Simulation summary

According to r²SCAN+rVV10, CsRe6Se8I3 in P21/c has a compression modulus of 24 GPa.

At the r2SCAN level, MgNi3Rh3P4 in P-6m2 shows a compression modulus of 203 GPa.

At the r2SCAN level, Li₂RhIn in F4̄3m shows a compression modulus of 78 GPa.

At the r²SCAN+U level, Ba₂CeMnO₅ in Cmc2₁ shows a compression modulus of 91 GPa.

According to r²SCAN+rVV10, Bi7MoSb24S48 in Cm has a compression modulus of 33 GPa.

According to r2SCAN, Cu₂Ta₄O₁₁ in C2/c has a compression modulus of 195 GPa.

According to r2SCAN, kyawthuite (BiSbO₄) has a compression modulus of 99 GPa.

According to r2SCAN, Hf₂V₃Co in R3̄m has a compression modulus of 175 GPa.

According to r2SCAN, NaZr₄Te₈ in R3̄m has a compression modulus of 19 GPa.

At the r2SCAN level, V32N3 in P2/m shows a compression modulus of 208 GPa.

At the r2SCAN level, Fe₃Pt₄Al in P4/mmm shows a compression modulus of 214 GPa.

According to r²SCAN+rVV10, Ga4GeSb2Te in I-4 has a compression modulus of 56 GPa.

According to r²SCAN+rVV10, La₅Sn₃ in P6₃/mcm has a compression modulus of 50 GPa.

At the r2SCAN level, Ni5GeP in P4/mmm shows a compression modulus of 211 GPa.

At the r2SCAN level, Ni₂V₄O₉ in Cc shows a compression modulus of 219 GPa.

According to r2SCAN, MoGa₂ in Fddd has a compression modulus of 161 GPa.

At the r2SCAN level, HgCd₂O₃ in C2/m shows a compression modulus of 72 GPa.

At the r2SCAN level, LaIrSiN in P4/nmm shows a compression modulus of 175 GPa.

According to r2SCAN, ordered Zr₀.₅Ti₀.₅N in P4/mmm has a compression modulus of 272 GPa.

According to r2SCAN, ordered Mg₀.₂₅Cd₀.₅Zn₀.₂₅Se in I4̄ has a compression modulus of 54 GPa.

At the r2SCAN level, Ba₂LuSbO₆ in Fm3̄m shows a compression modulus of 149 GPa.

At the r2SCAN level, SrRh₂Ge₂ in I4/mmm shows a compression modulus of 90 GPa.

At the r2SCAN level, CaRh6SiAs3 in P-6m2 shows a compression modulus of 193 GPa.

According to r2SCAN, Ni₇Sn in P6̄m2 has a compression modulus of 192 GPa.